Computed values

HISS predicts that NiRhCu8 [P2/m] has a mean atomic volume of 12 Å3/atom.
r2SCAN meta-GGA gives Cd2Be2SSe3 [P3m1] a computed Eg (direct) of 1.621 eV.
MACE-MPA-0 (machine-learned potential) gives Ba2KOP [P4/mmm, No. 123] a second-order elastic constant C44 of 16.89 GPa, a polycrystalline Poisson's ratio ν (Hill average) of 0.269, a polycrystalline longitudinal elastic wave velocity vl of 4.300 km s⁻¹, a transverse elastic wave velocity in the polycrystal of 2.418 km s⁻¹ and a ΘD (elastic) of 261.3 K.
optB88-vdW predicts that GeLaPRh2 [I4mm, No. 107] has a N(E) within ~0.2 eV of EF of 0.669 states/eV per atom.